DFT results

[ωB97M-V//ωB97X-D3(BJ)] the gas-phase dissociative electron attachment e⁻ + Y(NH2)(NEtMe)2 → Y(NH2)(NEtMe) + NEtMe⁻ (remark: not checked against measurements): thermochemical threshold energy at 0 K = 3.03 eV
[PBEsol] B diffusion along the coincident-site Cu(111)/TaN(0001) heterointerface (Ta-terminated, WC-type TaN), matched at 4:3 surface cells, rotated by 30°, TaN strained by -0.6% and -0.6% (remark: the same calculation in r2SCAN missed its lab check; an idealized interface; may depend on the cell's width): migration barrier of the interstitial B (along [-101]) = 0.44 eV, migration barrier of the interstitial B (along [1-21]) = 0.44 eV
[r²SCAN+rVV10] SiHMe3 adsorbed on Si(111), with one Cl on each top Si atom, coverage 0.87 per nm², intact: shortest nonbonded distance from adsorbate H to surface Cl = 2.93 Å
[HSE06 on r²SCAN geometries] amorphous oxide with a metal composition of In:Ga:Zn = 3:1:1, O atom (bonded to 1 In, 1 Ga and 1 Zn; 3.80 Å from the defect) at an O vacancy holding one H (charge +1; as H on metal; the missing O was bonded to 2 In and 1 Ga; nearest metals Ga at 1.8 Å, In at 2.1 Å, In at 2.6 Å, In at 3.2 Å and In at 3.7 Å) (remark: such values missed their lab check; a learned potential made the glass; the sign means little, as η is near 1): quadrupole coupling C_Q of ¹⁷O = 5.38 MHz
[HSE06-D3(BJ)//r²SCAN+rVV10] a-HfO2 with 6.7 F/nm², ligand transfer F* + HI → I* + HF, which hands I to a top Hf atom (originally bonded to 5 F and 1 O), 1.19 nm² cell (remark: r2SCAN+rVV10 missed its lab check on barriers; one patch of a glass that a learned potential made; the barrier may be largely the molecule's release from another site; the saddle covers only part of the step; the surface is metastable, as it has a lower form): activation barrier (from the adsorbed state) = 0.77 eV, transition-state energy (relative to the separated reactants) = 0.06 eV
[DD-PBE0 on HSE06 geometries] wurtzite AlN (space group P63mc), Y on Al's site next to Zn on Al's site, charge +1, spin 1, about C1 symmetry, nucleus: N with 3 Al at 1.86 to 1.90 Å and 1 Zn at 1.93 Å, 2.95 Å from the atom with the most spin: isotropic ¹⁴N hyperfine coupling a = 3.80 MHz, axial ¹⁴N hyperfine coupling b (A∥ = a + 2b) = 4.23 MHz, quadrupole coupling eQVzz/h of ¹⁴N = 1.82 MHz, net spin on the atom (in its Voronoi cell) = 0.196 electrons
[r2SCAN] rhombohedral LAO, Pd_i diffusion, path: the lowest for long-range travel, charge +2 (remark: not checked against measurements): migration barrier = 3.46 eV
[ωB97X-D3(BJ)] gas-phase reaction Ru(cyclo[CHCHCHCHN])(EtCp) + Si(NH2)4 → Ru(cyclo[CHCHCHCHN])(NH2) + Si(NH2)3(cyclo[C(CH2CH3)CHCHCHCH]), second reactant: a molecular model of an amino group; surface modeled: silicon nitride: transition-state entropy at 298 K and 1 bar (relative to the separated reactants, singlet path, step 1 of 2) = -202.5 J/(mol K), zero-point contribution to the transition-state enthalpy (relative to the separated reactants, singlet path, step 1 of 2) = 5.9 kJ/mol
[transition-state theory on RPBE with r²SCAN+rVV10's prefactor] isolated N adatom on Rh(100) (remark: the same calculation in r2SCAN+rVV10 missed its lab check on barriers): rate per path of hopping in the easiest direction (25 °C) = 170000 s⁻¹, rate per path of hopping in the easiest direction (100 °C) = 5.3e+06 s⁻¹, rate per path of hopping in the easiest direction (250 °C) = 2.6e+08 s⁻¹, rate per path of hopping in the easiest direction (400 °C) = 2.2e+09 s⁻¹
[r²SCAN+rVV10] single Cu adatom on N-covered Pt(111) (θ_N = 0.25 ML) (remark: the program warned about an electronic state; the added element's arrangement is assumed): distance to the nearest Pt atom (at the easiest hop's saddle) = 2.42 Å, height above the clean surface's outermost atom (at the easiest hop's saddle) = 0.88 Å, Bader charge (at the easiest hop's saddle) = 0.46 e, magnitude of its Hirshfeld spin moment (at the easiest hop's saddle) = 0.00 μB
[r²SCAN+rVV10] pristine Ru(0001), band of the antisymmetric C-H stretch of CH3 bonded to N (the highest in wavenumber of 3 such; 2 modes per cell) at the reacting site after the step Ta(NMe2)5 → Ta(NMe2)4* + NMe2*, 1.0 nm² cell (remark: the product may have lower forms): mean length of the stretching bonds = 1.090 Å, Cartesian force constant between the bond's two atoms (along the bond) = 30.1 eV/Å²
[r²SCAN ΔSCF] amorphous In-Zn oxide (In:Zn = 1:5), O atom (neighbours Zn at 1.89 Å (which has 4 O), Zn at 1.97 Å (4 O), Zn at 1.98 Å (4 O), Zn at 2.05 Å (4 O)), defect-free, quenched sample 5 (remark: not checked against measurements; a learned potential made the glass): core-level O 1s binding-energy shift (relative to its element's mean in the defect-free film) = 0.14 eV